At the PBEsol level, the band of the symmetric Hf-Cl stretch of Cl bonded to Hf (one mode per cell) at the reacting site after the step O-H* + HfCl4 → O-HfCl3* + HCl on (0001) surface of α-quartz SiO2 bearing 9.7 geminal silanols per nm² (1.4 nm² cell) (remark: not checked against measurements; the product may have lower forms; less sure, as it couples to atoms that were held) shows an infrared intensity per cell for polarization perpendicular to the surface of 11 km/mol.